Computed values

Calculations on TiAl3 (titanium trialuminide) (space group I4/mmm, No. 139) (D0₂₂-type, tensile strain along [001] with all other stress components relaxed) with r2SCAN yield a strain energy at 1% tensile strain of 1.1 meV atom⁻¹, a strain energy at 2.5% tensile strain of 6.6 meV atom⁻¹, a strain energy at 5% tensile strain of 25.5 meV atom⁻¹, a strain energy at 7.5% tensile strain of 55.2 meV atom⁻¹, a strain energy at 10% tensile strain of 93.9 meV atom⁻¹ and a strain energy at 12.5% tensile strain of 140.2 meV atom⁻¹.
Calculations on ZrAl3 (zirconium trialuminide) (space group I4/mmm, No. 139) (DO₂₃, stretched along [001] with transverse and shear stresses relaxed) with r2SCAN (remark: past the first instability in r2SCAN) yield a strain energy at 15% tensile strain of 192.6 meV atom⁻¹, a strain energy at 17.5% tensile strain of 247.2 meV atom⁻¹, a strain energy at 20% tensile strain of 302.2 meV atom⁻¹ and a strain energy at 22.5% tensile strain of 352.4 meV atom⁻¹.
Calculations on an ordered alloy with Te substituting for 1 of 8 N atoms in AlN (aluminum nitride) (space group P63mc, No. 186) (hexagonal wurtzite, P3m1-symmetric Al8N7Te cell with no net charge, stretched along [0001], free of lateral and shear stress) with r2SCAN yield a strain energy at 1% tensile strain of 1.2 meV atom⁻¹, a strain energy at 2.5% tensile strain of 7.4 meV atom⁻¹, a strain energy at 5% tensile strain of 28.8 meV atom⁻¹, a strain energy at 6.2% tensile strain of 44.0 meV atom⁻¹, a strain energy at 7.5% tensile strain of 61.9 meV atom⁻¹ and a strain energy at 8.8% tensile strain of 81.7 meV atom⁻¹.
With r2SCAN, we obtain for HfO2 (hafnia) (space group Pca21, No. 29) (polar orthorhombic, axes b < c < a, uniaxial tension along [001], other stresses relaxed) a strain energy at 1% tensile strain of 1.2 meV atom⁻¹, a strain energy at 2.5% tensile strain of 7.7 meV atom⁻¹, a strain energy at 5% tensile strain of 30.5 meV atom⁻¹, a strain energy at 7.5% tensile strain of 66.2 meV atom⁻¹, a strain energy at 8.8% tensile strain of 87.6 meV atom⁻¹ and a strain energy at 9.1% tensile strain of 93.9 meV atom⁻¹.